Calculated properties

formula	space group	method	result
K3Zn2F8	R-3m	r²SCAN	local magnetic moment on Zn 0.12 Bohr magnetons
monoclinic La2Ni3Si2	#14	r²SCAN	G 28.3 GPa; Young's modulus of elasticity 77.2 GPa; Poisson ratio (ν) 0.37; density 6.52 g/cc; bulk modulus 96.1 GPa; A^U 0.42
orthorhombic KCu4Cl7	#31	r²SCAN+U+rVV10	average QTAIM atomic volume of K 23.4 Å3; average QTAIM atomic volume of Cu 13.1 Å3; average QTAIM atomic volume of Cl 27.8 Å3
La4SnSe3	I4/mmm	r²SCAN+rVV10	G 36.7 GPa; Young's modulus of elasticity 93.0 GPa; Poisson ratio (ν) 0.27; density 6.30 g/cc; bulk modulus 66.5 GPa; A^U 2.0
triclinic C8H22CeCl3O3	#2	r²SCAN+rVV10	C 2p orbital occupancy per atom 3.0; occupied C 2p band center relative to the valence band maximum -5.95 eV; O 2p orbital occupancy per atom 4.7; occupied O 2p band center relative to the valence band maximum -6.10 eV; Cl 3p orbital occupancy per atom 5.5; occupied Cl 3p band center relative to the valence band maximum -3.54 eV
Zr8CN2	C2/m	r²SCAN	real part of the relative permittivity at 633 nm 2.8; imaginary dielectric function ε_2(633 nm) 18
Sr2Pt3Ga4Al	P-4m2	r²SCAN	Al 3p orbital occupancy per atom 2.3; Al 3p-band center vs. E_F (occupied states) -3.55 eV
monoclinic K2ThSeS2	#12	r²SCAN+rVV10	E_hull 6 meV atom⁻¹; E_coh 4.78 eV per atom; density 4.20 g/cc; heat of formation with spin-orbit effects included -1.935 eV per atom
monoclinic NH4VO(PO4)·H2O	#4	r²SCAN+U+rVV10	N 2p orbital occupancy per atom 4.2; occupied N 2p band center relative to the valence band maximum -7.61 eV; H 1s orbital occupancy per atom 0.4; occupied H 1s band center relative to the valence band maximum -8.04 eV; V 3d orbital occupancy per atom 3.0; occupied V 3d band center relative to the valence band maximum -3.25 eV
cubic Pd6Ag2S	#225	r²SCAN	bare intraband plasma frequency ħω_p 2.24 eV; opaque-surface solar absorptance α_sol 45 %; visible light transmittance of a 10 nm film 35 %; mean interband ε″ (800–2500 nm) 47
IrAuZn2	Cmmm	r²SCAN	Au–Zn nearest-neighbor distance 2.67 Å; Ir–Zn nearest-neighbor distance 2.67 Å
RbK2SbF6	R3	r²SCAN	m_e* (DOS) 1.7 m0; effective density of states in the conduction band at 300 K 5.5e+19 cm^-3; energy distance from the lowest conduction band to the next 0.77 eV; m_h* 14 m0; hole DOS effective mass 24 m0; effective density of states at the valence band edge at 300 K 3e+21 cm^-3